Q: What does rev-vdW-DF2 give for the loss of one H atom from adsorbed CH<sub>2</sub>CC(O)CCHCHC to the Ir(111) surface, leaving CHCC(O)CCHCHC* and H* (remark: this method missed its lab check)?
A: The transition-state energy relative to the adsorbed reactant is 0.45 eV.

Q: What does rev-vdW-DF2 give for the loss of one H atom from adsorbed CHC to the Pt(111) surface, leaving C2* and H* (remark: not checked against measurements)?
A: The ΔE of reaction with adsorbates at infinite separation is 0.83 eV.